Computed values

Compound	Space group	Theory	Result
Rb2MnP2S6	P21/c	r2SCAN+rVV10	average phonon frequency of the Rb atoms 62 1/cm; average phonon frequency of the Mn atoms 131 1/cm; average phonon frequency of the P atoms 416 1/cm; average phonon frequency of the S atoms 229 1/cm
orthorhombic BaH<sub>2</sub>TeO<sub>2</sub>F<sub>4</sub>	No. 31	DFT (r2SCAN)	average phonon frequency of the Ba atoms 94 1/cm; average phonon frequency of the H atoms 1656 1/cm; average phonon frequency of the Te atoms 177 1/cm; average phonon frequency of the O atoms 440 1/cm; average phonon frequency of the F atoms 239 1/cm